Calculated properties

compound	space group	functional	bulk modulus [GPa]
InGeF5	C2/m, no. 12	r²SCAN+rVV10	35